Simulation summary

crystal, system, functional, remark, "⟨d(O–Ga)⟩ (defect O, 3 neighbors, 64-site cell, 1 k-point) [Å]", net spin magnetic moment [μB]
GaAs (gallium arsenide), "oxygen-vacancy pair (O_As–v_Ga), charge state 0, C_3v symmetry", r²SCAN, another spin is lower in r2SCAN, 2.006, 2